First-principles data

According to HISS, an In monovacancy complexed with a Si substitutional on Ga in monoclinic InGaZnO4 [P2/m] (with its cations ordered, on the In site with 6 O neighbours at a mean 2.19 Å, net spin 1 μB at charge -1 and 0 μB at charge -2) (remark: such values missed their lab check) has an emission width at 0 K (electron capture at charge -1) of 0.53 eV.
According to r2SCAN on r2SCAN+rVV10 geometries, a Mo atom (bonded to O and 4 Cl) of intact adsorbed MoOCl4 on Si(100)-(2×1) with two H atoms per dimer, one at each end (coverage 0.85 per nm²) (remark: partly dissociated, with a bond stretched by over 18%; at best metastable, as a reacted form is lower; a bond of the surface opens; less sure, as electrons probably drifted into a level that the hole pulls down) has a Bader charge of Mo (with the core hole, counting its charge) of 1.69 e, a local spin moment of Mo (with the core hole) of 1.41 μB and an adsorbate's gain of Bader electrons with the core hole (which overstates the charge transfer) of 0.35.
According to LAK on r2SCAN geometries, an O atom (bonded to 2 In and 1 Ga; 2.58 Å from the defect) at an O vacancy with one H 3.4 Å away (charge -1; as H on metal; the missing O was bonded to 3 In and 1 Ga; the metals nearest to the vacant site are In at 1.5 Å, In at 2.0 Å, Ga at 2.2 Å, In at 3.3 Å and Ga at 3.6 Å) in amorphous InGaO_x (In/Ga = 1/1) (remark: such values missed their lab check; a learned potential made the glass; metals trap two of the electrons, and in HSE06 such forms are almost never as stable as charge +1) has a quadrupole coupling C_Q of ¹⁷O of 4.01 MHz.
According to r2SCAN+rVV10, an N atom (in C4H13N2OZr; bonded to 2 C and Zr, and to Hf of the surface; one of 2 alike) of the adsorbed product of the step O-Zr(NMe2)3* + H2O → O-Zr(NMe2)2(OH)* + HNMe2 (earlier: Zr(NMe2)4 binds at O-H and loses NMe2 as HNMe2) on HfO2(-111) (monoclinic, hydroxylated, 2.3 terminal OH nm⁻² + 2.3 bridging OH nm⁻²) (coverage 0.76 per nm²) (remark: the product may have lower forms) has a shortest bond length N-C of 1.47 Å, a longest bond length N-C of 1.48 Å, a bond length N-Zr of 2.18 Å, a bond length N-Hf (to the surface) of 2.37 Å and a height above the adsorbate-free surface's top heavy atom of 0.6 Å.
At the rev-vdW-DF2 level, the reaction Ta(NH3)Cp(CO)3* → Ta(NH3)Cp(CO)2* + CO* on N-terminated ε-TaN(10-11) (remark: the barrier may be too low, as DFT didn't follow the whole path) shows a Ta-C distance in the transition state (breaking bond) of 3.26 Å, a magnitude of the transition state's imaginary frequency (rigid slab) of 114 cm-1, a net Bader charge on the adsorbate in the transition state of -2.56 e and a zero-point correction to the forward barrier of -0.03 eV.
At the ωB97M-V/C-PCM//B3LYP-D4 level, HF/H3PO4 cleavage of the Si-O bond in Si(OH)3-OH in water (3 further explicit waters, etchant at 1 mol/L, its parts already together, associative path) (remark: this method missed its lab check; in ωB97M-V/SMD it lies below a neighboring minimum, so is no barrier from that side) shows a Gibbs energy of the second transition state relative to the separated reactants (H transfer, 25 °C) of 31.5 kJ/mol.
According to harmonic transition-state theory on rev-vdW-DF2, the reaction Ru(CH3)Cp(CO)2* → Ru(CH3)Cp(CO)* + CO* on Ru(0001) precovered with 10.1 O per nm² (1.59 nm² cell) (remark: this method missed its lab check on clean surfaces' barriers; may be too fast, as any rise to the separated fragments isn't counted) has a log10 of the forward rate constant in s⁻¹ (200 °C) of 11.5, a log10 of the forward rate constant in s⁻¹ (300 °C) of 11.8, a log10 of the forward rate constant in s⁻¹ (400 °C) of 12.0 and a log10 of the reaction probability per collision from the gas (300 °C, if the layer doesn't block it) of 0.0.
At the G0W0@ωB97X-D3(BJ)//ωB97X-D3(BJ) level, gaseous ZrH2Cl (name: chlorodihydridozirconium) (remark: not checked against measurements; a structure keeps a stray imaginary mode) shows a binding energy of occupied level 7 (counted from the highest, with levels of like energy grouped) of 37.7 eV and a binding energy of occupied level 8 (counted from the highest, with levels of like energy grouped) of 38.4 eV.
According to PBEsol ΔSCF on r2SCAN+rVV10 geometries, a Cl atom (bonded to 2 Al of the surface) of the adsorbed product of the step TiCl4 → TiCl3* + Cl* on clean AlN(10-10) slab (coverage 1.08 per nm²) (remark: not checked against measurements; the product may have lower forms) has a core-level Cl 2p3/2 binding-energy shift (relative to Cl bonded to Ti in gaseous TiCl4) of -2.40 eV.
At the rev-vdW-DF2 level, the reaction Ti(CH3)2Cp2* → Ti(CH2)(CH3)Cp2* + H* on N/Ti-terminated TiN(100) (remark: this method puts whole depositions too far uphill) shows a reaction energy (each species adsorbed separately) of 0.97 eV.
At the HSE06 on r2SCAN geometries level, an O atom (bonded to 2 In and 1 Ga; 2.57 Å from the defect) at interstitial H (charge -1; as H on metal; nearest metals In at 1.9 Å, In at 2.0 Å, Zn at 2.7 Å, Ga at 2.9 Å and In at 3.4 Å) in a-In–Ga–Zn–O with cation ratio In:Ga:Zn = 3:1:1 (remark: such values missed their lab check; a learned potential made the glass; usually not the lowest form at this charge; the sign means little, as η is near 1) shows a quadrupole coupling C_Q of ¹⁷O of -5.41 MHz.
According to LC-ωPBE-D3(BJ)/SMD//B3LYP-D4, Si-Si bond cleavage in SiH2(SiH3)-SiH3 (a cluster model of silicon) by F⁻ in aqueous solution (6 further explicit waters, etchant at 1 mol/L, an alternative to the lowest path found, associative path) (remark: this method missed its lab check; rough, as a constrained structure stands in for a saddle) has a Gibbs energy barrier at 25 °C (largest rise from the reactants or any minimum reached first) of 119.0 kJ/mol.
According to r2SCAN+rVV10 on rescaled rev-vdW-DF2 geometries, inward diffusion of B at the Mo(100) surface (1.3 B atoms/nm², from its most stable site on the surface to that up to 2.15 Å deep) (remark: not checked against measurements; the saddle leads to a state with a displaced host atom) has an overall barrier (without zero-point energy) of 2.25 eV.
According to B3LYP-D4/C-PCM, the third intermediate in the aqueous cleavage of the Si-O bond of SiF3-OGa(OH)2(H2O) (a cluster model of a silicate of Ga) by HF2⁻ (3 further explicit waters, etchant at 1 mol/L, associative path; at this point: adduct) has a Si-O distance (bond to the leaving group) of 1.826 Å.
At the TASK on r2SCAN geometries level, F-43m InSb containing 4.5×10²⁰ cm⁻³ of Si_Sb defects (3.12% of Sb sites) (periodic array of neutral dopants, at the undoped r2SCAN+rVV10 lattice, no spin-orbit coupling) (remark: the same calculation in HSE06 missed its lab check) shows a computed change in the band gap (undoped host with as many holes in jellium) of 0.003 eV, a rise of the absorption edge (undoped host with as many holes in jellium) of 0.410 eV, an optical effective mass (undoped host with as many holes in jellium) of 0.364 m_e and a unscreened plasma energy (undoped host with as many holes in jellium) of 1.31 eV.
According to r2SCAN+rVV10//rev-vdW-DF2, Al(C2H5)3 adsorbed on the N(CH3)2-precovered Al-terminated Al3Ta(110) surface (2.9 N(CH3)2/nm²) (1.4 nm² cell) (remark: the same calculation in rev-vdW-DF2 missed its lab check on clean surfaces; it may split as it lands) has an adsorption energy (negative if bound) of -0.66 eV.
At the HSE06 ΔSCF level, a Ga atom (bonded to 1 O at 1.88 Å, 2 N at 1.91 Å and 1 F at 1.92 Å; bonded to the added F; 0.8 Å into the Al0.25Ga0.75N from the interface at the Ga face (0001) of Al0.25Ga0.75N) at an N vacancy with added F (charge 0; 0.6 Å into the Al0.25Ga0.75N from the interface at the Ga face (0001) of Al0.25Ga0.75N) in a stack of Al2O3/Al0.25Ga0.75N(0001) stack (remark: atoms' shifts narrowly missed their lab check; one small model of the interface; the glass has partly ordered) shows a core-level Ga 2p binding-energy shift (relative to the same atom without the defect) of 0.63 eV.
At the LAK on r2SCAN geometries level, an In atom (bonded to 6 O; 3.75 Å from the defect) at interstitial H (charge -1; as H on metal; nearest metals Ga at 1.7 Å, In at 1.9 Å, Ga at 3.1 Å, Ga at 3.2 Å and In at 3.2 Å) in amorphous InGaO_x (In/Ga = 1/2) (remark: such values missed their lab check, which had only other elements; a learned potential made the glass; usually not the lowest form at this charge; includes a lasting rearrangement of the glass) shows a quadrupole coupling C_Q of ¹¹⁵In of 206 MHz.
At the DD-r2SCAN level, a P monovacancy in GaP (net spin 0 μB at charge +1 and 1 μB at charge 0) (remark: one charge is never the lowest (negative U); such values missed their lab check) shows an emission width at 0 K (electron capture at charge +1) of 0.13 eV and an emission width at 0 K (hole capture at charge 0) of 0.19 eV.
According to r2SCAN with HSE06 band edges, Mn in an interstitial position in C40 MoSi2 (remark: an unsure finite-size correction; a lower state may be missing; a charge may not be stable; this method missed its lab check on levels) has a zero phonon line (hole capture at charge -2) of 0.36 eV, a relaxation energy (hole capture at charge -2) of 0.09 eV and an emission width at 300 K (hole capture at charge -2) of 0.16 eV.
At the LAK with a full core hole on r2SCAN geometries level, an O atom (neighbours Ga at 1.82 Å (which has 4 O), Ga at 1.92 Å (5 O), Ga at 1.94 Å (4 O); 2.7 Å from the defect) at an O vacancy (charge 0; the missing O was bonded to 2 Ga and 1 Zn; nearest metals Zn at 1.5 Å, Ga at 1.6 Å, Ga at 1.8 Å, Ga at 3.1 Å and Ga at 3.3 Å) in amorphous Ga-Zn oxide (Ga:Zn = 2:1) (1 eV broadening, energy scale calibrated to ZnO's measured peak) (remark: such values missed their lab check; a learned potential made the glass) shows an onset of the O K-edge absorption (where the cross-section reaches 0.25 Mb) of 532.69 eV, a centroid of the O K-edge absorption (over 528 to 548 eV) of 538.83 eV, a peak energy of the O K-edge absorption (1st of 2 peaks) of 535.4 eV and a peak energy of the O K-edge absorption (2nd of 2 peaks) of 540.0 eV.
At the r2SCAN ΔSCF on r2SCAN+rVV10 geometries level, a surface O atom (bonded to H and 3 La; donating an H bond to S; 0.7 Å below the adsorbate-free surface's top heavy atom) beside reacted H2S (split into SH (on La) and H (on O)) on (0001)-oriented hexagonal La2O3 with a hydroxylated surface carrying 10.0 OH sites per nm² (coverage 0.83 per nm²) (remark: its lab check passed, but had no case like this; one of several forms of this termination; the surface is metastable, as it has a lower form; the substrate's O line converged slowly; other products may be lower) shows an initial-state part of the O 1s shift (relative to the substrate's own line) of 0.90 eV.
According to harmonic transition-state theory on r2SCAN+rVV10//rev-vdW-DF2, the reaction SiHCl3* → SiCl3* + H* on Co/Si-terminated CoSi(100) precovered with 13.7 Si per nm² (1.17 nm² cell) (remark: the same calculation in rev-vdW-DF2 missed its lab check on clean surfaces' barriers; the slab's lower magnetic state isn't used; may be too fast, as any rise to the separated fragments isn't counted) has a log10 of the forward rate constant in s⁻¹ (200 °C) of 5.4, a log10 of the forward rate constant in s⁻¹ (300 °C) of 6.7, a log10 of the forward rate constant in s⁻¹ (400 °C) of 7.6 and a log10 of the reaction probability per collision from the gas (300 °C) of -5.7.
At the r2SCAN+rVV10 level, an ordinary bond between two Si atoms near the boundary between SiO2 and Si0.75Ge0.25(001) epitaxially strained to Si (1.5 Å into the Si0.75Ge0.25 from interface 1, total charge 0, reaction: Si-Si + H2 → Si-H + H-Si) (remark: one path at one site in one model; not checked against measurements) shows an energy of the initial state relative to the neutral site alone and H2 in the gas of 1.15 eV, an energy of the transition state relative to the neutral site alone and H2 in the gas of 2.19 eV and an energy of the final state relative to the neutral site alone and H2 in the gas of 0.73 eV.